When hexagonal RhRu₃ in P-6m2, #187 is calculated with r2SCAN meta-GGA, the mean Bader basin volume (Ru) is 13.4 Å³ and the mean Bader basin volume (Rh) is 14.0 Å³.

When rhombohedral ordered Sr₀.₂₅Ca₀.₇₅Al₂ in R3m, #160 is calculated with r2SCAN meta-GGA, the mean Bader basin volume (Sr) is 19.0 Å³, the mean Bader basin volume (Ca) is 14.8 Å³ and the mean Bader basin volume (Al) is 24.8 Å³.

When monoclinic Ga₂Au₃Mg₂ in C2/m, #12 is calculated with r2SCAN meta-GGA, the mean Bader basin volume (Mg) is 6.4 Å³, the mean Bader basin volume (Au) is 28.2 Å³ and the mean Bader basin volume (Ga) is 16.6 Å³.

When pyrite-type CdS₂ is calculated with r2SCAN meta-GGA, the mean Bader basin volume (Cd) is 16.9 Å³ and the mean Bader basin volume (S) is 23.5 Å³.

We ran r2SCAN meta-GGA on La5CoAu2 in Pbam and found that its mean Bader basin volume (La) is 27.0 Å³, its mean Bader basin volume (Co) is 25.1 Å³ and its mean Bader basin volume (Au) is 36.3 Å³.

We ran r2SCAN+rVV10 on triclinic C₁₁H₁₈N₄O₅SZn in P-1, #2 and found that its mean Bader basin volume (N) is 12.6 Å³, its mean Bader basin volume (H) is 5.5 Å³, its mean Bader basin volume (Zn) is 11.0 Å³, its mean Bader basin volume (C) is 9.8 Å³, its mean Bader basin volume (O) is 16.8 Å³ and its mean Bader basin volume (S) is 3.5 Å³.

We ran r2SCAN meta-GGA on monoclinic Sc₅S₇ in C2/m, #12 and found that its mean Bader basin volume (Sc) is 10.3 Å³ and its mean Bader basin volume (S) is 25.7 Å³.

When tetragonal In₆IrSr in P4/mmm, #123 is calculated with r2SCAN meta-GGA, the mean Bader basin volume (Sr) is 22.0 Å³, the mean Bader basin volume (Ir) is 25.7 Å³ and the mean Bader basin volume (In) is 26.2 Å³.

We ran r2SCAN meta-GGA on monoclinic ScYK₂S₄ in P2/m, #10 and found that its mean Bader basin volume (K) is 20.7 Å³, its mean Bader basin volume (Y) is 14.3 Å³, its mean Bader basin volume (Sc) is 10.6 Å³ and its mean Bader basin volume (S) is 32.4 Å³.

When hexagonal Ga₂CrTi₆ in P-62m, #189 is calculated with r2SCAN meta-GGA, the mean Bader basin volume (Ti) is 13.2 Å³, the mean Bader basin volume (Cr) is 22.1 Å³ and the mean Bader basin volume (Ga) is 23.5 Å³.

We ran r2SCAN+rVV10 on rhombohedral Bi₃Sb in R3m, #160 and found that its mean Bader basin volume (Bi) is 34.4 Å³ and its mean Bader basin volume (Sb) is 34.2 Å³.

When tetragonal MoW₄Cu₅Sr₁₀O₃₀ in I4/m, #87 is calculated with r2SCAN+U, the mean Bader basin volume (Sr) is 15.8 Å³, the mean Bader basin volume (Cu) is 8.8 Å³, the mean Bader basin volume (W) is 8.3 Å³, the mean Bader basin volume (Mo) is 8.2 Å³ and the mean Bader basin volume (O) is 12.6 Å³.

We ran r2SCAN meta-GGA on monoclinic Pt₂Ni₈Sb in C2/m, #12 and found that its mean Bader basin volume (Ni) is 10.7 Å³, its mean Bader basin volume (Pt) is 16.4 Å³ and its mean Bader basin volume (Sb) is 16.1 Å³.

We ran r2SCAN meta-GGA on orthorhombic BiAlMg₆ in Amm2, #38 and found that its mean Bader basin volume (Mg) is 11.3 Å³, its mean Bader basin volume (Al) is 44.9 Å³ and its mean Bader basin volume (Bi) is 48.6 Å³.

When Sc5Pt4Cu in P4/mmm is calculated with r2SCAN meta-GGA, the mean Bader basin volume (Sc) is 10.4 Å³, the mean Bader basin volume (Pt) is 25.5 Å³ and the mean Bader basin volume (Cu) is 21.7 Å³.

When Ba3B2N4 in Immm is calculated with r2SCAN meta-GGA, the mean Bader basin volume (Ba) is 26.3 Å³, the mean Bader basin volume (B) is 3.8 Å³ and the mean Bader basin volume (N) is 21.0 Å³.

When tetragonal Ir₄La₂AsP₃ in P-4m2, #115 is calculated with r2SCAN meta-GGA, the mean Bader basin volume (La) is 19.1 Å³, the mean Bader basin volume (Ir) is 19.1 Å³, the mean Bader basin volume (As) is 14.6 Å³ and the mean Bader basin volume (P) is 14.9 Å³.

We ran r2SCAN meta-GGA on Sc4Ni3Rh in Pmmm and found that its mean Bader basin volume (Sc) is 10.7 Å³, its mean Bader basin volume (Ni) is 20.2 Å³ and its mean Bader basin volume (Rh) is 23.6 Å³.

We ran r2SCAN meta-GGA on tetragonal NiVCaP₂ in I-4m2, #119 and found that its mean Bader basin volume (Ca) is 13.7 Å³, its mean Bader basin volume (V) is 10.4 Å³, its mean Bader basin volume (Ni) is 13.1 Å³ and its mean Bader basin volume (P) is 22.8 Å³.

When orthorhombic VMg₁₄CaO₁₆ in Pmmm, #47 is calculated with r2SCAN+U, the mean Bader basin volume (Ca) is 9.6 Å³, the mean Bader basin volume (Mg) is 4.6 Å³, the mean Bader basin volume (V) is 9.3 Å³ and the mean Bader basin volume (O) is 14.2 Å³.

We ran r2SCAN meta-GGA on hexagonal Cu₃Mg₄ in P6/mmm, #191 and found that its mean Bader basin volume (Mg) is 7.6 Å³ and its mean Bader basin volume (Cu) is 22.8 Å³.

When Au10Al2Bi in Fmmm is calculated with r2SCAN meta-GGA, the mean Bader basin volume (Au) is 21.2 Å³, the mean Bader basin volume (Al) is 5.4 Å³ and the mean Bader basin volume (Bi) is 24.2 Å³.

We ran r2SCAN meta-GGA on cubic RuFeHfSi in F-43m, #216 and found that its mean Bader basin volume (Hf) is 11.6 Å³, its mean Bader basin volume (Fe) is 12.4 Å³, its mean Bader basin volume (Ru) is 17.2 Å³ and its mean Bader basin volume (Si) is 13.4 Å³.

We ran r2SCAN+rVV10 on orthorhombic HfP₂S₇ in Fddd, #70 and found that its mean Bader basin volume (Hf) is 12.4 Å³, its mean Bader basin volume (P) is 9.9 Å³ and its mean Bader basin volume (S) is 27.3 Å³.